Simulation summary

first transition state in the aqueous cleavage of the Sn-O bond of Sn(CH3)2(OH)-OSn(OH)2CH3 (a cluster model of a tin-oxo resist) by H2O2 (keeping its O-O bond), 3 further explicit waters, etchant at 1 mol/L, a path on which the metal first binds the new group; at this point: Sn-O forms and H transfer
functional: B3LYP-D4/C-PCM
Sn(central)–O(leaving) bond length: 2.136 Å
magnitude of the imaginary frequency ν‡: 606 cm-1
bond-forming Sn–O distance: 2.411 Å
∠(incoming group···central atom–leaving group): 73 degrees

TS1 of Sn-O bond cleavage in the SnO cluster model Sn(OH)-OSnOH by H<sub>2</sub>O<sub>2</sub> in water, with the O-O bond of H<sub>2</sub>O<sub>2</sub> retained, 3 further explicit waters, etchant at 1 mol/L, a path on which the metal first binds the new group; at this point: Sn-O forms, Sn-O breaks and H transfer
functional: B3LYP-D4/C-PCM
Sn(central)–O(leaving) bond length: 2.208 Å
magnitude of the imaginary frequency ν‡: 635 cm-1
bond-forming Sn–O distance: 2.478 Å
∠(incoming group···central atom–leaving group): 78 degrees

SnF<sub>3</sub>-OSn(OH)<sub>3</sub> cluster model of SnO<sub>2</sub> at the second transition state of tin–oxygen bond scission by HF<sub>2</sub>⁻ in aqueous medium, 3 further explicit waters, etchant at 1 mol/L, a path on which the metal first binds the new group; at this point: Sn-F forms, Sn-O breaks and H transfer
functional: B3LYP-D4/C-PCM
Sn(central)–O(leaving) bond length: 2.096 Å
magnitude of the imaginary frequency ν‡: 192 cm-1
bond-forming Sn–F distance: 2.512 Å
∠(incoming group···central atom–leaving group): 67 degrees